Computed values

* gas-phase reaction MoCl5(C2H4) → MoCl5 + C2H4: ωB97M-V//PBE0-D3(BJ) (remark: this method missed its lab check) reaction enthalpy for bond cleavage at 298 K 22.1 kJ mol⁻¹, Gibbs free energy of reaction at 298 K and 1 bar -24 kJ mol⁻¹, Gibbs free energy of reaction at 500 K and 1 bar -54 kJ mol⁻¹, Gibbs free energy of reaction at 700 K and 1 bar -83 kJ mol⁻¹
* gas-phase reaction TaCl4(NEtMe) → TaCl4 + NEtMe: PBE0-D3(BJ) (remark: not checked against measurements) reaction enthalpy for bond cleavage at 298 K 298.7 kJ mol⁻¹, entropy of reaction, ΔS_rxn (T = 298 K, P = 1 bar) 191 J/(mol K)
* gas-phase reaction Sc(SiH3)Cl2 → ScCl2 + SiH3: ωB97M(2)//PBE0-D3(BJ) (remark: not checked against measurements) reaction enthalpy for bond cleavage at 298 K 225.5 kJ mol⁻¹
* the gas-phase reaction W(vtms)(CO)5 → W(CO)5 + SiMe3(vinyl), vtms: vinyltrimethylsilane: CCSD(T)//PBE0-D3(BJ) reaction enthalpy for bond cleavage at 298 K 150.1 kJ mol⁻¹
* the gas-phase reaction CuCp(PMe3) → CuCp + PMe3: CCSD(T)//PBE0-D3(BJ) reaction enthalpy for bond cleavage at 298 K 231.6 kJ mol⁻¹
* the gas-phase reaction CoCp(C2Me2)(CO) → CoCp(CO) + butyne, C2Me2: 2-butyne, butyne: 2-butyne: ωB97M(2)//PBE0-D3(BJ) (remark: this method missed its lab check; far from the other functionals) reaction enthalpy for bond cleavage at 298 K 238.3 kJ mol⁻¹
* the gas-phase reaction BCl(OH)2 → BCl(OH) + OH: r2SCAN-D4//PBE0-D3(BJ) (remark: not checked against measurements) reaction enthalpy for bond cleavage at 298 K 590.1 kJ mol⁻¹
* gas-phase reaction CoCp(C2Me2)(CO) → CoCp(C2Me2) + CO, C2Me2: 2-butyne: ωB97M(2)//PBE0-D3(BJ) (remark: this method missed its lab check; far from the other functionals; a ground state's spin is unsure) reaction enthalpy for bond cleavage at 298 K 255.2 kJ mol⁻¹
* gas-phase reaction HfCp(OEt)3 → HfCp(OEt)2 + OEt: PBE0-D3(BJ) (remark: not checked against measurements) reaction enthalpy for bond cleavage at 298 K 444.4 kJ mol⁻¹, entropy of reaction, ΔS_rxn (T = 298 K, P = 1 bar) 194 J/(mol K)
* the gas-phase reaction SiCl2(NMe3) → SiCl2 + NMe3: ωB97M-V//PBE0-D3(BJ) (remark: not checked against measurements) reaction enthalpy for bond cleavage at 298 K 113.5 kJ mol⁻¹, Gibbs free energy of reaction at 298 K and 1 bar 63 kJ mol⁻¹, Gibbs free energy of reaction at 500 K and 1 bar 29 kJ mol⁻¹, Gibbs free energy of reaction at 700 K and 1 bar -4 kJ mol⁻¹
* the gas-phase reaction TiPh(OMe)3 → Ti(OMe)3 + Ph: ωB97M-V//PBE0-D3(BJ) (remark: not checked against measurements) reaction enthalpy for bond cleavage at 298 K 271.5 kJ mol⁻¹, Gibbs free energy of reaction at 298 K and 1 bar 211 kJ mol⁻¹, Gibbs free energy of reaction at 500 K and 1 bar 168 kJ mol⁻¹, Gibbs free energy of reaction at 700 K and 1 bar 125 kJ mol⁻¹
* gas-phase reaction Cu(hfac)2 → Cu(hfac) + hfac, hfac: hexafluoroacetylacetonato: ωB97M(2)//PBE0-D3(BJ) (remark: not checked against measurements) reaction enthalpy for bond cleavage at 298 K 288.2 kJ mol⁻¹